Formula; System; Theory; Remark; log10 of the reactive sticking coefficient at 300 °C, neglecting site blocking by the layer
the reaction NH3* → NH2* + H* on Ir(111) precovered with 9.7 O per nm²; 1.03 nm² cell; harmonic transition-state theory on rev-vdW-DF2; "this method missed its lab check on clean surfaces' barriers; the barrier may be too high, as the path starts above the reactants' lowest state; the layer rearranges into a higher form than its reference, and a lower one may exist; the search may have missed a lower arrangement of the layer"; -8.8
elementary step HCOOH* → COOH* + H* on PF₃-covered Ru(0001) with 2.9 preadsorbed PF₃ per nm²; surface cell area 1.02 nm²; harmonic transition-state theory on rev-vdW-DF2; "this method missed its lab check on clean surfaces' barriers; any barrier to entering the layer is left out"; 0.0
the reaction CH3CH2I* → C2H5* + I* on Mo(110) precovered with 3.6 PF3 per nm²; 1.12 nm² cell; harmonic transition-state theory on rev-vdW-DF2; "this method missed its lab check on clean surfaces' barriers; any barrier to entering the layer is left out; further bonds break past the saddle"; 0.0
reaction Rh(acac)(CO)2* → Rh(CO)2* + acac* on Rh(211) precovered with 1.7 acac per nm²; 1.78 nm² cell, acac: acetylacetonate; harmonic transition-state theory on r2SCAN+rVV10//rev-vdW-DF2; "the same calculation in rev-vdW-DF2 missed its lab check on clean surfaces' barriers; any barrier to entering the layer is left out; the slab's lower magnetic state isn't used; may be too fast, as any rise to the separated fragments isn't counted"; 0.0
reaction Sc(acac)3* → Sc(acac)2* + acac* on Al/Sc-terminated Al3Sc(111) precovered with 3.4 C2H5 per nm²; 2.03 nm² cell, acac: acetylacetonate; harmonic transition-state theory on optB88-vdW//rev-vdW-DF2; "the same calculation in rev-vdW-DF2 missed its lab check on clean surfaces' barriers; DFT didn't follow the whole path; may be too fast, as any rise to the separated fragments isn't counted"; -0.6
Ni(iPr-amd)2* → Ni(CH₃CH(CH₂)NC(CH₃)NCH(CH₃)CH₃)(iPr-amd)* + H* on Al/Ni-terminated NiAl(110) with 3.0 C₂H₅ per nm² preadsorbed; 1.64 nm² cell, iPr-amd: N,N'-diisopropylacetamidinate; harmonic transition-state theory on optB88-vdW//rev-vdW-DF2; "the same calculation in rev-vdW-DF2 missed its lab check on clean surfaces' barriers; the surface itself rearranges; any barrier to entering the layer is left out; may be too fast, as any rise to the separated fragments isn't counted"; -7.0